We ran r²SCAN on SrCoNi4 (Cmmm) and found that its ρ_calc is 7.34 g cm⁻³, its E_hull (compound itself excluded from the hull) is 85 meV/atom, its cohesive energy of the solid is 4.13 eV/atom and its DOS at the Fermi level is 0.73 per eV per atom. When YCuTe2 (P3m1) is calculated with r²SCAN, the volume per atom is 28 A^3/atom. When ThMn2Al3 (P6/mmm) is calculated with r²SCAN, the ρ_calc is 6.45 g cm⁻³, the cohesive energy of the solid is 4.27 eV/atom and the DOS at the Fermi level is 0.503 per eV per atom. We ran r²SCAN on LiTlO2 (I-42d) and found that its E_f is -1.2 eV/atom. We ran r²SCAN on potassium tetrafluoroaurate(III) (I4/mcm) and found that its E_f is -2.0 eV/atom. We ran r2SCAN+U on Mn3F8 (P-1) and found that its maximum local magnetic moment is 4.16 Bohr magnetons, its magnetic polarization J is 1.02 T and its energy of the lowest non-ferromagnetic order relative to the ferromagnetic state is 3 meV per magnetic atom. When diboron hexahydride (P21/c) is calculated with CCSD(T) on pairs of molecules (with Hartree-Fock, MP2 and D4 for the rest), the E_latt from CCSD(T) is 22.9 kJ/mol. When ScTi2CuB5 (P-3m1) is calculated with r²SCAN, the ρ_calc is 4.77 g cm⁻³, the E_hull (compound itself excluded from the hull) is 77 meV/atom, the cohesive energy of the solid is 6.22 eV/atom and the DOS at the Fermi level is 0.29 per eV per atom.